DFT results

Q: What does PBEsol give for anti-ReO3 cuprous nitride (biaxially strained by +1.5% in the (001) plane)?
A: The min. optical phonon freq. at Γ (imag. as negative) is 89.36 cm-1.